Simulation summary

Calculations on Ge on N's site at the inversion domain boundary of the type IDB* on (10-10) in gallium nitride (GaN) (P63mc) (charge -1) with DFT-r2SCAN (remark: not checked against measurements) yield a ΔE_seg (site adjacent to the fault plane, nearest position, negative = segregation favored) of 0.212 eV and a minimum segregation energy among sites near the fault, negative if attractive of -0.013 eV. With DFT-r2SCAN, we obtain for Co on Ag's site at the intrinsic stacking fault on (111) in silver (Ag) (Fm-3m) (remark: not checked against measurements) a ΔE_seg (site adjacent to the fault plane, nearest position, negative = segregation favored) of 0.081 eV and a minimum segregation energy among sites near the fault, negative if attractive of 0.001 eV.